Measurements on unstrained AlN (P63mc) find a band gap of 6.02 eV. HSE06@PBE predicts that wurtzite AlN (space group P63mc) (-0.75% uniaxial strain along [11-20]) has a calculated E<sub>g</sub> (direct) of 5.583 eV.

PBE+SOC gives rock-salt magnesium monosulfide a calculated E<sub>g</sub> (direct) of 3.795 eV.

In experiments on C (Fd-3m), the smallest direct gap is 7.3 eV (diamond, 298 K). HSE06@PBE predicts that cubic diamond (carbon) has a calculated E<sub>g</sub> (direct) of 6.953 eV.

SCAN predicts that Zn<sub>2</sub>STe (space group P3m1, no. 156) has a calculated E<sub>g</sub> (direct) of 0.661 eV.

GW (G0W0 from PBE) predicts that YAgO<sub>2</sub> (space group P6<sub>3</sub>/mmc, no. 194) has a calculated E<sub>g</sub> (direct) of 4.289 eV.

When SnO2 (P42/mnm) is measured, the band gap is 3.7 eV (n-type). WC predicts that rutile tin(IV) oxide (space group P4<sub>2</sub>/mnm, no. 136) (initially in the rutile phase) has a calculated E<sub>g</sub> (direct) of 0.873 eV.

PBE0 gives GaAl<sub>2</sub>NP<sub>2</sub> (space group P3m1, no. 156) ((0001) in-plane biaxial strain of -0.75%) a calculated E<sub>g</sub> (direct) of 1.560 eV.

DFT (PBE) predicts that marcasite-type iron diselenide (space group Pnnm, no. 58) has a calculated E<sub>g</sub> (direct) of 0.965 eV.

HSE06@PBE gives InAl<sub>2</sub>PAs<sub>2</sub> (space group P3m1, no. 156) (uniaxial strain ∥ [1-100]: -0.75%) a calculated E<sub>g</sub> (direct) of 1.669 eV.

DFT-LDA gives hexagonal La2O2S (space group P-3m1) a calculated E<sub>g</sub> (direct) of 3.315 eV.

GW (G0W0 from PBE) predicts that antifluorite dirubidium selenide ((001) in-plane biaxial strain of +2.4%) has a calculated E<sub>g</sub> (direct) of 3.489 eV.

PBE+SOC predicts that B2AsN (space group P-4m2) (remark: doubtful: the gap is so narrow that the bands may be crossed or inverted) has a calculated E<sub>g</sub> (direct) of 0.043 eV.

As measured, unstrained CaS (NaCl structure, Fm-3m) has a smallest direct gap of 5.34 eV (2 K, at X). GLLB-SC predicts that rock-salt CaS (space group Fm-3m) (+1.6% biaxial strain in the (001) plane) has a calculated E<sub>g</sub> (direct) of 5.397 eV.

DFT-LDA gives defect chalcopyrite zinc gallium sulfide (lattice parameters set to CdGa<sub>2</sub>S<sub>4</sub> values) a calculated E<sub>g</sub> (direct) of 1.839 eV.

HSE06@PBE gives zircon-type YAsO4 (space group I41/amd) a calculated E<sub>g</sub> (direct) of 5.841 eV.

In experiments on unstrained ZnTe (sphalerite, F-43m), the band gap is 2.25 eV (at Γ). DFT-LDA predicts that ZnTe (space group F-43m) (-2.4% biaxial strain in the (001) plane) has a calculated E<sub>g</sub> (direct) of 1.120 eV.